Calculated properties

O3PbZr (Amm2, orthorhombic)
functional: LAK
remark: doubtful: it includes the strain energy of another functional's geometry
E_form: -2.8 eV atom⁻¹

C2MoTa (P-6m2, hexagonal), periodic 4/4 multilayer
functional: MACE-MPA-0 (machine-learned potential)
E_form: -0.1 eV atom⁻¹

CNb2 (P-3m1, trigonal)
functional: GGA-PBEsol
E_form: -0.6 eV atom⁻¹
experiment: CNb2 (hexagonal): formation enthalpy = -186.2 kJ/mol (298 K)

Bi2GeZr6 (P-6, hexagonal)
functional: r²SCAN
E_form: -0.5 eV atom⁻¹

Ag2AlInLa (I4mm, tetragonal), periodic 1/1 multilayer
functional: TM
E_form: -0.3 eV atom⁻¹

AlLaMgY (P4mm, tetragonal)
functional: PET-OMat-S (machine-learned potential)
E_form: -0.3 eV atom⁻¹

TaV5 (P-3m1, trigonal)
functional: r²SCAN
E_form: 0.0 eV atom⁻¹

BiRu3SbTi2 (R3m, rhombohedral), periodic 2/2 multilayer
functional: BLYP
remark: doubtful: it includes the strain energy of another functional's geometry
E_form: -0.2 eV atom⁻¹